- wurtzite AlN (P63mc), vanadium (V, which isn't a vacancy) on Al's site, charge +1, spin 1/2, about Cs symmetry, nucleus: Al with 4 N at 1.88 to 1.93 Å, 3.13 Å from the atom with the most spin, mean of 2 alike: DD-PBE0 on HSE06 geometries (remark: sensitive to the k-mesh) ²⁷Al nuclear quadrupole coupling constant (NQCC) 3.43 MHz, local spin population from Voronoi analysis 0.004 electrons
- α-Al2O3 (R-3c, No. 167), Zr_Al–La_Al pair, charge 0, spin 1/2, about C3 symmetry, nucleus: Al with 6 O at 1.83 to 2.00 Å, 2.89 Å from the atom with the most spin, mean of 3 alike: r2SCAN on HSE06 geometries ²⁷Al nuclear quadrupole coupling constant (NQCC) 3.85 MHz, local spin population from Voronoi analysis 0.002 electrons